Calculated properties

## an adlayer of OH on Si-terminated NiSi2(111), 1.15 nm² cell
rev-vdW-DF2 results
remark: not checked against measurements; the surface itself rearranges
mean formation energy per adsorbate at 9.5 per nm², against H2O(g) and H2(g): -1.03 eV
mean formation energy per adsorbate at 11.3 per nm², against H2O(g) and H2(g): -1.01 eV

## an adlayer of Cp on Co/Si-terminated CoSi(100), 1.56 nm² cell
rev-vdW-DF2 results
remark: not checked against measurements
mean formation energy per adsorbate at 0.6 per nm², against CH4(g) and H2(g): 4.80 eV
mean formation energy per adsorbate at 1.3 per nm², against CH4(g) and H2(g): 4.77 eV
mean formation energy per adsorbate at 1.9 per nm², against CH4(g) and H2(g): 4.80 eV
mean formation energy per adsorbate at 2.6 per nm², against CH4(g) and H2(g): 4.81 eV
mean formation energy per adsorbate at 3.8 per nm², against CH4(g) and H2(g): 5.32 eV
mean formation energy per adsorbate at 4.5 per nm², against CH4(g) and H2(g): 5.60 eV

## adlayer of Cp on Si-terminated ZrSi2(021) (axes c < a < b), supercell area of 1.53 nm²
r²SCAN+rVV10//rev-vdW-DF2 results
remark: not checked against measurements; at best metastable in rev-vdW-DF2; a forced packing, past saturation
mean formation energy per adsorbate at 6.6 per nm², against CH4(g) and H2(g): 7.21 eV

## an adlayer of Cp on Mo(111), 1.2 nm² cell
rev-vdW-DF2 results
remark: not checked against measurements; a forced packing, past saturation
mean formation energy per adsorbate at 5.0 per nm², against CH4(g) and H2(g): 4.94 eV
mean formation energy per adsorbate at 5.8 per nm², against CH4(g) and H2(g): 8.62 eV

## an adlayer of atomic N on Si-terminated hexagonal MoSi2(10-11), 1.07 nm² cell
rev-vdW-DF2 results
remark: not checked against measurements; lies above a mixture of thinner and denser layers in rev-vdW-DF2
average formation energy per adsorbate with respect to N2 gas, 3.7 adsorbates/nm²: -0.68 eV

## CH3CH(CH3)O-covered Al-terminated γ-TiAl(110), supercell area of 1.37 nm²
rev-vdW-DF2 results
remark: not checked against measurements; the surface itself rearranges; may be far too high, as forms that rebuild the surface were set aside
coverage-dependent average formation energy per adsorbate, θ = 7.3 nm⁻², relative to CH4, H2O and H2 in the gas phase: 1.69 eV

## adlayer of SiH3 on the Si-terminated (111) surface of C54 TiSi2, supercell area of 1.36 nm²
rev-vdW-DF2 results
remark: not checked against measurements; lies above a mixture of thinner and denser layers in rev-vdW-DF2
mean formation energy per adsorbate at 5.9 per nm², against SiH4(g) and H2(g): -0.30 eV

## adsorbed NH layer on N-terminated ε-phase TaN(10-11), supercell area of 1.12 nm²
optB88-vdW//rev-vdW-DF2 results
remark: not checked against measurements; the surface itself rearranges; a forced packing, past saturation; lies above a mixture of thinner and denser layers in rev-vdW-DF2
mean formation energy per adsorbate at 14.3 per nm², against NH3(g) and H2(g): 0.28 eV

## H adatom layer on the (111) face of copper, supercell area of 0.9 nm²
optB88-vdW//rev-vdW-DF2 results
remark: at best metastable in rev-vdW-DF2
average formation energy per adsorbate with respect to H2 gas, 20.0 adsorbates/nm²: 0.08 eV
average formation energy per adsorbate with respect to H2 gas, 22.2 adsorbates/nm²: 0.21 eV

## adlayer of atomic Si on Si-terminated IrSi(011) (axes b < a < c), supercell area of 1.57 nm²
r²SCAN+rVV10//rev-vdW-DF2 results
remark: not checked against measurements; lies above a mixture of thinner and denser layers in rev-vdW-DF2
mean formation energy per adsorbate at 5.1 per nm², against SiH4(g) and H2(g): -0.49 eV

## an adlayer of dmap on Al-terminated θ-CuAl2(001), 1.83 nm² cell, dmap: 1-dimethylamino-2-propoxide
RPBE//rev-vdW-DF2 results
remark: not checked against measurements; the surface itself rearranges; at best metastable in rev-vdW-DF2; may be far too high, as forms that rebuild the surface were set aside
⟨ΔEf⟩ per adsorbate at 5.5 nm⁻² vs. CH4(g), H2O(g), NH3(g), H2(g): 7.28 eV

## NH2 on Ir(211), supercell area of 1.09 nm²
optB88-vdW//rev-vdW-DF2 results
remark: at best metastable in rev-vdW-DF2
mean formation energy per adsorbate at 14.6 per nm², against NH3(g) and H2(g): 0.08 eV